Task: estimate the rev-vdW-DF2//r²SCAN+rVV10 result for the reaction O-H* + SiMe2(OMe)2 → O-SiMe2(OMe)* + MeOH (first ligand exchange) on SiO2(101) (α-cristobalite, 4.9 single silanols/nm²) (computational cell spanning 1.63 nm^2) (remark: not checked against measurements).
Answer: pre-reaction adsorption energy (negative = energetically favorable) -0.92 eV, reaction energy from separated reactants to separated products -0.44 eV, overall reaction energy at the most favourable site found (isolated reactants → isolated products) -0.63 eV, reaction energy from isolated reactants to adsorbed products (before desorption) -1.07 eV and ΔE_des (gaseous product) 0.63 eV

Task: estimate the r²SCAN+rVV10 result for the reaction H2Se(g) → SeH* + H* (dissociative adsorption; SeH goes to the In atom and H to the P atom) at the two atoms of one dimer (bare In and bare P) on clean InP(001)-2×4 with mixed dimers (computational cell spanning 2.77 nm^2) (remark: not checked against measurements).
Answer: pre-reaction adsorption energy (negative = energetically favorable) -0.56 eV and final-state energy referenced to the separated reactants -1.39 eV

Q: What does RPBE//r²SCAN+rVV10 give for the etch step CH2F2(g) → CH2F (on 1 Ge) + F (on 1 Si) (CH2F2 breaking its C-F bond) on bare Si0.5Ge0.5(100) in the p(2×2) buckled-dimer reconstruction (lateral cell size: 1.22 nm²) (remark: not checked against measurements; one random arrangement of the alloy)?
A: The energy of adsorption before reaction (negative = favourable) is 0.18 eV and the relative energy of the product (separated reactants = 0) is -1.81 eV.

Task: estimate the r²SCAN+rVV10 result for the reaction Si2Cl6(g) → Si2Cl5* + Cl* (dissociative adsorption) at neighbouring atoms of two dimers in one row (bare Si and bare Si) on hydrogen-passivated (2×1) reconstruction of the silicon (001) surface, outside the reaction site (2.36 nm² simulation cell) (remark: not checked against measurements).
Answer: ΔE_ads before reaction (negative if bound) -0.54 eV and product energy referenced to the separated reactants -2.74 eV

Q: What does rev-vdW-DF2//r²SCAN+rVV10 give for the etch step (*NH)2(*O)SiF + HCl(g) → (*NH)2SiClF + *OH (HCl breaking the Si-O back bond) on amorphous Si2N2O terminated with 1.7 NH2, 3.4 OH and 3.4 NH groups per nm² (Si center with initial d(Si–F) = 1.59 Å, d(Si–O) = 1.64 Å and d(Si–N) = 1.69, 1.71 Å, breaking the 1.64 Å bond, cell area 1.18 nm²) (remark: not checked against measurements; a proton is already shared or passed in the adsorbed state; one patch of a glass that a learned potential made; one site of one small amorphous model; the surface is metastable, as it has a lower form)?
A: The energy of adsorption before reaction (negative = favourable) is -0.85 eV.

Task: estimate the r²SCAN+rVV10 result for the etch step (*N)2(*NH)Si(OCH3) + HF(g) → (*N)2SiF(OCH3)···*NH2 (HF adding across the Si-N back bond (to *NH)) on β-Si3N4(0001) with NH2 and NH coverages of 6.0 and 6.0 nm⁻² (lateral cell size: 1.50 nm²) (remark: not checked against measurements).
Answer: energy of adsorption before reaction (negative = favourable) -0.86 eV

Q: What does rev-vdW-DF2//r²SCAN+rVV10 give for the etch step (*C)3CH + H2O(g) → (*C)2CH(OH) + *CH (H2O breaking the C-C back bond) on H-terminated diamond(111), one H per top-layer C atom (lateral cell size: 0.88 nm²) (remark: not checked against measurements)?
A: The energy of adsorption before reaction (negative = favourable) is -0.10 eV, the relative energy of the product (separated reactants = 0) is 5.36 eV and the reaction energy at the most favourable site found (product relative to separated reactants) is 5.26 eV.

Q: What does HSE06-D3(BJ)//r²SCAN+rVV10 with a ωB97M-V cluster correction give for the etch step (*Ge)SiI3 + HCl(g) → *GeH + SiI3Cl(g) (HCl breaking the last Si-Ge back bond) on Ge(111), with one H on each top Ge atom (1.25 nm² cell) (remark: not checked against measurements)?
A: The energy of adsorption before reaction (negative = favourable) is -0.23 eV, the reaction energy from separated reactants to separated products is 0.07 eV, the reaction energy from separated reactants to adsorbed products is -0.48 eV and the E_des of the gaseous product is 0.54 eV.

Task: estimate the rev-vdW-DF2//r²SCAN+rVV10 result for the reaction O-H* + ZnEt2 → O-ZnEt* + C2H6 (first ligand exchange) on hydroxylated α-Al2O3(0001), with 5.1 terminal OH and 5.1 bridging OH per nm² (1.37 nm² cell) (remark: not checked against measurements).
Answer: pre-reaction adsorption energy (negative = energetically favorable) -0.54 eV, reaction energy from separated reactants to separated products -1.65 eV, overall reaction energy at the most favourable site found (isolated reactants → isolated products) -1.73 eV, reaction energy from isolated reactants to adsorbed products (before desorption) -1.91 eV and ΔE_des (gaseous product) 0.27 eV

Q: What does rev-vdW-DF2//r²SCAN+rVV10 give for the reaction Zn(C2H5)2(g) → ZnC2H5* + C2H5* (dissociative adsorption; ZnC2H5 goes to the Sb atom and C2H5 to the In atom) at two bonded surface atoms (bare In and bare Sb) on InSb(110) clean surface (1.80 nm² simulation cell) (remark: not checked against measurements)?
A: The ΔE_ads before reaction (negative if bound) is -0.68 eV and the product energy referenced to the separated reactants is -0.81 eV.

Q: What does HSE06-D3(BJ)//r²SCAN+rVV10 give for the ligand transfer F* + TiCl4 → Cl* + TiFCl3, which hands Cl to a top Zr atom (originally bonded to 5 F and 3 O; already with 1 Cl in place of as many F) on fluorinated monoclinic ZrO2(-111), with 18.0 F per nm² (1.33 nm² cell) (remark: not checked against measurements; the starting surface has a lower form; the surface is metastable, as it has a lower form)?
A: The adsorption energy of the reactant in the initial state, negative when bound is -0.68 eV and the reaction energy from the separated reactants to the adsorbed products, before desorption is -0.40 eV.

Q: What does RPBE//r²SCAN+rVV10 give for the reaction CCTBA → CO* + C11H10Co2O5* (dissociative adsorption) on clean Mo(110) (1.12 nm² simulation cell) (remark: not checked against measurements)?
A: The ΔE_ads before reaction (negative if bound) is -2.11 eV, the product energy referenced to the separated reactants is -1.90 eV and the reaction energy relative to the separated reactants, product at the best site found is -3.54 eV.

Task: estimate the HSE06-D3(BJ)//r²SCAN+rVV10 result for the reaction In(CH3)3(g) → In(CH3)2* + CH3* (dissociative adsorption) at the two atoms of one dimer (bare As and bare As) on bare AlAs(001)-c(4×4)β (dimer in the middle of its block, 1.28 nm² surface cell) (remark: not checked against measurements).
Answer: pre-reaction adsorption energy (negative = energetically favorable) -0.76 eV and ΔE from the isolated reactants to the product at the lowest-energy site found -1.95 eV

Q: What does r²SCAN+rVV10 give for the etch step CF4(g) → CF3 (on 1 Co) + F (on 1 Si) (CF4 breaking its C-F bond) on pristine CoSi2(111) with its top three atomic layers stacked Si/Co/Si (in-plane supercell area: 1.10 nm2) (remark: not checked against measurements)?
A: The adsorption energy of the reactant in the initial state, negative when bound is -0.16 eV, the energy of reaction, separated reactants to product is -1.23 eV and the energy of the lowest-lying product found for the same dissociation relative to the separated reactants (connectivity may differ from that written) is -1.61 eV.

Task: estimate the HSE06-D3(BJ)//r²SCAN+rVV10 result for the reaction SiH4(g) → SiH3* + H* (dissociative adsorption; SiH3 goes to the As atom and H to the Ga atom) at two top atoms that face each other across a trough (bare Ga and bare As) on GaAs(110) clean surface (1.35 nm² simulation cell) (remark: not checked against measurements).
Answer: ΔE_ads before reaction (negative if bound) -0.47 eV and product energy referenced to the separated reactants -0.42 eV

Q: What does HSE06-D3(BJ)//r²SCAN+rVV10 give for the ligand transfer F* + BCl3 → Cl* + BFCl2, which hands Cl to a top Zn atom (originally bonded to 4 F and 1 O; already with 1 Cl in place of as many F) on F-terminated wurtzite ZnO(10-10) with 11.9 F/nm² (in-plane supercell area: 1.34 nm2) (remark: not checked against measurements; the surface is metastable, as it has a lower form)?
A: The adsorption energy of the reactant in the initial state, negative when bound is -0.57 eV, the reaction energy from the separated reactants to the separated products is -1.09 eV, the reaction energy from the separated reactants to the adsorbed products, before desorption is -1.47 eV and the E_des(product) is 0.38 eV.

Q: What does r²SCAN+rVV10 give for the ligand transfer F* + SiHCl(CH3)2 → Cl* + SiHF(CH3)2, which hands Cl to a top Ga atom (originally bonded to 3 N and 3 F) on F-covered GaN(0001) having three F atoms for each four uppermost Ga (in-plane supercell area: 1.40 nm2) (remark: not checked against measurements; the polar slab has an unscreened field)?
A: The adsorption energy of the reactant in the initial state, negative when bound is -1.48 eV, the reaction energy from the separated reactants to the adsorbed products, before desorption is -1.94 eV and the E_rxn for the most stable form of the surface found, isolated reactants to isolated products is -0.84 eV.

Task: estimate the ωB97M-V//r²SCAN+rVV10 result for the reaction O-Ta(NMe2)4* + H2O → O-Ta(NMe2)3(OH)* + HNMe2 (co-reactant's ligand exchange; following O-H* + Ta(NMe2)5 → O-Ta(NMe2)4* + HNMe2; the grafted Ta is bonded to one O of the surface) on hydroxylated hexagonal La2O3(0001) surface with 10.0 OH/nm² (1.20 nm² simulation cell) (remark: not checked against measurements).
Answer: ΔE_ads before reaction (negative if bound) -0.78 eV, reaction energy from separated reactants to separated products -0.43 eV, reaction energy from separated reactants to separated products, best site found -1.19 eV, reaction energy from separated reactants to adsorbed products, before desorption -0.97 eV and energy required to desorb the gaseous product 0.54 eV

Task: estimate the rev-vdW-DF2//r²SCAN+rVV10 result for the reaction H2O(g) + Cl* → OH* + HCl(g) (exchange with a surface group; the molecule's H atom bonds to the surface group's Cl atom, and the rest of the molecule stays on the surface) at a surface Al atom on otherwise bare AlN(10-10) (H on an adjacent N, 1.23 nm² surface cell) (remark: not checked against measurements).
Answer: ΔE_ads before reaction (negative if bound) 0.00 eV, reaction energy from separated reactants to separated products 0.59 eV, reaction energy from separated reactants to adsorbed products, before desorption -0.13 eV and energy required to desorb the gaseous product 0.72 eV

Task: estimate the HSE06-D3(BJ)//r²SCAN+rVV10 result for the etch step (*C)3Si• + NF3(g) → (*C)3SiF + NF2(g) (the dangling bond taking F from NF3) on H-terminated 4H-SiC(0001) (one H per surface Si atom) (lateral cell size: 0.98 nm²) (remark: not checked against measurements; on the hexagonally stacked one of this polytype's two terraces).
Answer: energy of adsorption before reaction (negative = favourable) -0.13 eV, reaction energy from separated reactants to separated products -4.07 eV, reaction energy from separated reactants to adsorbed products -4.18 eV and E_des of the gaseous product 0.11 eV

Task: estimate the rev-vdW-DF2//r²SCAN+rVV10 result for the reaction O-Zr(NMe2)3* + H2O → O-Zr(NMe2)2(OH)* + HNMe2 (co-reactant's ligand exchange; following O-H* + Zr(NMe2)4 → O-Zr(NMe2)3* + HNMe2; the grafted Zr is bonded to two O of the surface) on hydroxylated monoclinic HfO2(-111), with 2.3 terminal OH and 2.3 bridging OH per nm² (1.31 nm² cell) (remark: not checked against measurements).
Answer: ΔE_ads before reaction (negative if bound) -1.18 eV, reaction energy from separated reactants to separated products -0.67 eV, reaction energy from separated reactants to adsorbed products, before desorption -1.05 eV and energy required to desorb the gaseous product 0.37 eV

Q: What does ωB97M-V//r²SCAN+rVV10 give for the ligand transfer F* + SiCl(CH3)3 → Cl* + SiF(CH3)3, which hands Cl to a top Al atom (originally bonded to 5 F) on α-AlF3(01-12), five-coordinated site (in-plane supercell area: 1.92 nm2) (remark: not checked against measurements)?
A: The adsorption energy of the reactant in the initial state, negative when bound is -1.13 eV and the reaction energy from the separated reactants to the adsorbed products, before desorption is -1.21 eV.

Task: estimate the rev-vdW-DF2//r²SCAN+rVV10 result for the reaction PH2C(CH3)3(g) → PHC(CH3)3* + H* (dissociative adsorption; PHC(CH3)3 goes to the Ga atom and H to the P atom) at the two atoms of one dimer (bare Ga and bare P) on clean GaP(001)-2×4 with mixed dimers (computational cell spanning 2.36 nm^2) (remark: not checked against measurements).
Answer: pre-reaction adsorption energy (negative = energetically favorable) -0.97 eV and final-state energy referenced to the separated reactants -0.92 eV

Q: What does HSE06-D3(BJ)//r²SCAN+rVV10 give for the reaction ZnEt2 → ZnEt* + Et* (dissociative adsorption) on bare rutile TiO2(110) (1.15 nm² cell) (remark: not checked against measurements; sensitive to the slab's thickness)?
A: The ΔE_ads before reaction (negative if bound) is -1.12 eV and the product energy referenced to the separated reactants is -1.65 eV.